{"formula": "LiInRh4O8", "sg": "F-43m", "xc": "r2SCAN meta-GGA", "first-neighbor distance r(Rh–O) [Å]": 2.03, "first-neighbor distance r(In–O) [Å]": 2.07, "first-neighbor distance r(Li–O) [Å]": 2.07}